{"compound": "rhombohedral Ni₃C", "system": "uniaxial strain ε = -1% along [112̄0]", "method": "BEEF-vdW", "electronic DOS in a window of about ±0.2 eV centered on the Fermi energy [states/eV per atom]": 0.657, "ΔE vs. the undeformed cell [meV per atom]": 0.457, "axial stress under uniaxial loading (tensile positive) [GPa]": -1.441}
{"compound": "Cu₂ScAlCl₈", "space_group": "#5", "method": "GGA-PBEsol", "remark": "doubtful: it relaxed to a cell whose proportions differ from the given one's by over 8%", "K0 [GPa]": 7}